According to PBEsol, Co₃Pd₃HfGe₄ (Pm) has an electronic density of states near the Fermi level (within about 0.4 eV) of 0.589 states/eV per atom and an E_mix (ref. Co₆HfGe₄ and Pd₆HfGe₄, both P6̄m2) of 43.59 meV atom⁻¹.
According to BLYP, Ru_Co (site 3 of 5) in Fe₇Co₅PdNi (P4mm) (20% Ru) has an electronic density of states near the Fermi level (within about 0.4 eV) of 1.020 states/eV per atom, a spin polarisation of the electronic states near the Fermi level of -45.90 %, a net spin magnetization integrated over the cell of 24.92 Bohr magnetons and a largest single-site spin moment (m_max) of 2.734 Bohr magnetons.